Q: What does PBEsol give for aluminum incorporated on the cadmium sublattice in Mg₂CdZnSe₄ (No. 156) (1 of 4 replaced)?
A: The substitutional energy is 0.5 eV.